Computed values

crystal, space group, case, theory, remark, substitution energy [eV]
orthorhombic In₅Al₃Sb₈, Amm2, "Sn-on-Sb substitution (Sn_Sb) (site 4 of 6), substituted fraction x = 1/16", optB86b-vdW, doubtful: it includes the strain energy of another functional's geometry, 0.71
Y3Pt2Si3, Cmcm, "Al substituting for Si (9-fold site), 1 in 18", HSE, -, 0.99
layered hexagonal MgMoN₂, -, "Fe-on-Mo substitution (Fe_Mo), substituted fraction x = 1/8", r2SCAN+rVV10, -, 3.93
tetragonal ditantalum silicide (Ta₂Si), I4/mcm, "Pt-on-Ta substitution (Pt_Ta), substituted fraction x = 1/16", GGA-PBEsol, -, 0.38
Mg2Rh, I4/mcm, "Li substituting for Mg, 1 in 16", PET-MAD-S 1.6 (machine-learned potential), -, 0.65
hexagonal RbK₂Bi, P6̄m2, "Na-on-K substitution (Na_K) (next to 3 Bi and 6 K), substituted fraction x = 1/12", SevenNet-l3i5 (machine-learned potential), -, -0.08
triclinic Nb₂Sn₃S₆Se₄, P1, "vanadium-on-Sn substitution (next to 4 S and 2 Se), substituted fraction x = 1/6", r2SCAN+D3(BJ), -, -1.23
tetragonal HfRh₄Zn₂Si, P4/mmm, "Ge-on-Si substitution (Ge_Si), substituted fraction x = 1/4", r2SCAN+D3(BJ), -, 0.70
tetragonal Be₂SnGeAs₄, I4̄, "Si-on-Ge substitution (Si_Ge), substituted fraction x = 1/4", r²SCAN, -, -0.17
tetragonal Pt₅SnSb, P4/mmm, "Bi-on-Sb substitution (Bi_Sb), substituted fraction x = 1/4", PET-OMat-S (machine-learned potential), -, 0.97
Pt5NiAs, Pmmm, "P substituting for As, 1 in 4", MACE-MPA-0 (machine-learned potential), -, -0.62
trigonal molybdenum phosphide (MoP), P3m1, "Sr-on-Mo substitution (Sr_Mo), substituted fraction x = 1/18", PET-MAD-S 1.6 (machine-learned potential), -, 2.91